Calculations on an O atom (bonded to 2 In and 2 Zn; to 3 In and 1 Zn without the defect; 3.44 Å from the defect) at interstitial H (charge +1; as a hydroxyl; nearest metals Zn at 2.6 Å, Zn at 2.6 Å, Zn at 2.7 Å, In at 2.9 Å and Ga at 3.1 Å) in amorphous InGaZnO4 quenched at 270 K/ps with HSE06 on r2SCAN geometries (remark: such values missed their lab check; a learned potential made the glass) yield a ¹⁷O quadrupolar coupling constant C_Q of -1.95 MHz.